DFT results

DFT-PBEsol gives GaAlNAs [P3m1, #156] a volume of 16.1 Å^3/atom.

DFT-PBEsol predicts that SnPbSi [P3m1, #156] has a mean density of states in a window of roughly ±0.4 eV centred on E_F of 0.276 states/eV per atom.

DFT-PBE predicts that WVS4 [P-6m2, #187] has a net magnetization of 0.13 μB per atom.

MACE-MPA-0 (machine-learned potential) predicts that AgCuIn [I4mm, #107] has a formation enthalpy of 0.04 eV/atom.